compound, symmetry, theory, formation energy [eV/atom]
HfMo, P4/nmm, DFT (PBE), -0.02
Ba2CuO3, Immm, DFT (r2SCAN), -2.15